Simulation summary

optPBE-vdW predicts that the Ru-Cu compound RuCu3 (I4/mmm, no. 139) has a DOS within ~0.2 eV of E_F of 1.258 states/eV per atom and an average Fermi velocity of 1.540 10⁵ m/s.

DFT (r2SCAN) predicts that TiNb2 (Cmcm) has a DOS within ~0.2 eV of E_F of 1.397 states/eV per atom.

WC gives TaV4CN4 (P3m1) a DOS within ~0.2 eV of E_F of 0.431 states/eV per atom.

DFT (r2SCAN) gives fluorite-type LuH2 (Fm-3m) (+1.5% shear strain between [001] and [110]) a DOS within ~0.2 eV of E_F of 0.181 states/eV per atom, an average Fermi velocity of 7.685 10⁵ m/s, an intraband plasma frequency ω_p (isotropic average) of 5.262 eV, a ρ_0λ averaged over transport directions of 13.94 10⁻¹⁶ Ω m², a strain energy of 0.614 meV per atom and a shear stress σ_s of 1.270 GPa.

DFT (LDA) gives the strontium silver oxide SrAgO2 (P4/mmm, no. 123) a DOS within ~0.2 eV of E_F of 0.163 states/eV per atom, an average Fermi velocity of 7.889 10⁵ m/s, an arithmetic mean of the Voigt and Reuss shear moduli of 62.92 GPa, an E_Hill of 160.6 GPa, a second-order elastic constant C11 of 324.4 GPa and a second-order elastic constant C12 of 124.1 GPa.

optB86b-vdW predicts that RbNaIn2Si2 (P4mm) (on the lattice of KNaIn2Si2) has a DOS within ~0.2 eV of E_F of 0.197 states/eV per atom.

hybrid DFT (HSE06) predicts that the tungsten nitride W2N (Pnnm, no. 58) has a DOS within ~0.2 eV of E_F of 0.437 states/eV per atom.

DFT (LDA) predicts that the Au-Ag compound Au5Ag (Cmmm, no. 65) (+1% uniaxial strain along [010]) has a DOS within ~0.2 eV of E_F of 0.278 states/eV per atom.

DFT (LDA) gives CaCd3Al (I4mm) (at 2 GPa) a DOS within ~0.2 eV of E_F of 0.463 states/eV per atom.

r2SCAN+rVV10 predicts that Pb2BiNbO6 (P4/mmm) has a DOS within ~0.2 eV of E_F of 0.192 states/eV per atom.

SCAN predicts that the scandium gallium carbide Sc6Ga2C (Fm-3m, no. 225) (on the lattice of Sc6Ga2O) (remark: doubtful: the average over energy may be far from the value at the Fermi level itself, and can even change the other way) has a DOS within ~0.2 eV of E_F of 0.800 states/eV per atom.

DFT (PBEsol) gives the Ba-Au-In compound BaAu3In (I4mm, no. 107) a DOS within ~0.2 eV of E_F of 0.400 states/eV per atom.

OFR2 gives the niobium sulfide NbS2 (P42/mnm, no. 136) (at 2.5 GPa) a DOS within ~0.2 eV of E_F of 0.528 states/eV per atom.

DFT (PBEsol) predicts that the Sr-Ag-Au compound SrAg2Au2 (I4/mmm, no. 139) has a DOS within ~0.2 eV of E_F of 0.397 states/eV per atom, an intraband plasma frequency ω_p (isotropic average) of 5.304 eV, an intraband plasma frequency ω_p (E ∥ ab) of 4.542 eV, a Drude ħω_p (c-axis component) of 6.568 eV, a ρ_0λ averaged over transport directions of 14.78 10⁻¹⁶ Ω m² and a (ρλ)_ab of 19.82 10⁻¹⁶ Ω m².

DFT (PBEsol) predicts that the silver zirconium indium carbide AgZr4InC2 (P-6m2, no. 187) has a DOS within ~0.2 eV of E_F of 0.615 states/eV per atom, an arithmetic mean of the Voigt and Reuss shear moduli of 59.59 GPa, an E_Hill of 154.3 GPa, a second-order elastic constant C11 of 238.9 GPa, a second-order elastic constant C12 of 86.88 GPa and a second-order elastic constant C13 of 69.61 GPa.

rSCAN predicts that Sn2Ge5C (Cmm2, no. 35) has a DOS within ~0.2 eV of E_F of 0.099 states/eV per atom.

DFT (r2SCAN) gives the indium yttrium oxide InYO2 (R-3m, no. 166) a DOS within ~0.2 eV of E_F of 0.203 states/eV per atom and an average Fermi velocity of 5.143 10⁵ m/s.

hybrid DFT (HSE06) predicts that CaPd2PGe (I4mm, no. 107) has a DOS within ~0.2 eV of E_F of 0.344 states/eV per atom.

DFT (r2SCAN) gives BaPt2B2C (I4/mmm) a DOS within ~0.2 eV of E_F of 0.150 states/eV per atom, an intraband plasma frequency ω_p (isotropic average) of 3.518 eV, an intraband plasma frequency ω_p (E ∥ ab) of 3.526 eV, a Drude ħω_p (c-axis component) of 3.503 eV, a ρ_0λ averaged over transport directions of 28.37 10⁻¹⁶ Ω m² and a (ρλ)_ab of 28.90 10⁻¹⁶ Ω m².

mBEEF gives the Sc-Pd-Ni compound Sc3Pd2Ni (P4/mmm, no. 123) a DOS within ~0.2 eV of E_F of 0.590 states/eV per atom.

hybrid DFT (HSE06) gives the silver zinc germanide AgZnGe (F-43m, no. 216) a DOS within ~0.2 eV of E_F of 0.294 states/eV per atom, an average Fermi velocity of 12.17 10⁵ m/s, an arithmetic mean of the Voigt and Reuss shear moduli of 3.79 GPa, an E_Hill of 11.18 GPa, a second-order elastic constant C11 of 70.98 GPa and a second-order elastic constant C12 of 70.56 GPa.

TM predicts that Zr2S2SeTe (P3m1, no. 156) (on the lattice of Pt2S2SeTe) has a DOS within ~0.2 eV of E_F of 0.225 states/eV per atom.

DFT (LDA) gives Pd2In3 (P-3m1) (+2.4% uniaxial strain along [0001]) a DOS within ~0.2 eV of E_F of 0.303 states/eV per atom.

r2SCAN+rVV10 predicts that CuGeAsTe (R3m, no. 160) has a DOS within ~0.2 eV of E_F of 0.262 states/eV per atom and an average Fermi velocity of 4.503 10⁵ m/s.

MS-PBEl gives the Fe-Ni-Au compound Fe2Ni3Au (P4/mmm, no. 123) (on the lattice of Fe2Ni3Cu) a DOS within ~0.2 eV of E_F of 0.590 states/eV per atom, a spin polarization near E_F of -51.10 % and a maximum site-projected spin moment of 2.680 μ_B.

OFR2 gives the scandium lithium antimonide ScLi2Sb (P4/mmm, no. 123) a DOS within ~0.2 eV of E_F of 0.309 states/eV per atom and an average Fermi velocity of 4.008 10⁵ m/s.

HISS gives the Ir-Co-Al compound Ir2CoAl3 (P4/mmm, no. 123) a DOS within ~0.2 eV of E_F of 0.149 states/eV per atom, a spin polarization near E_F of 15.16 % and a maximum site-projected spin moment of 1.333 μ_B.

DFT (LDA) predicts that the Zr-Mo-Al compound Zr4MoAl3 (I4/mmm, no. 139) has a DOS within ~0.2 eV of E_F of 0.591 states/eV per atom.

DFT (r2SCAN) predicts that LaAuGa2 (R-3m) (+3% biaxial strain in the (0001) plane) has a DOS within ~0.2 eV of E_F of 0.406 states/eV per atom, an average Fermi velocity of 6.061 10⁵ m/s, a strain energy of 20.13 meV per atom and a half-trace of the in-plane stress tensor (compression negative) of 4.693 GPa.

r2SCAN+D3(BJ) gives the Ti-Sn compound Ti2Sn (P63/mmc, no. 194) a DOS within ~0.2 eV of E_F of 0.452 states/eV per atom.

HISS predicts that the zirconium molybdenum carbide Zr2Mo2C3 (R-3m, no. 166) has a DOS within ~0.2 eV of E_F of 0.269 states/eV per atom.

DFT (PBEsol) predicts that HfCuCd (P4/nmm) has a DOS within ~0.2 eV of E_F of 0.787 states/eV per atom, a second-order elastic constant C11 of 131.4 GPa, a second-order elastic constant C12 of 99.42 GPa, a second-order elastic constant C13 of 87.50 GPa, a second-order elastic constant C33 of 193.3 GPa and a second-order elastic constant C44 of -8.06 GPa.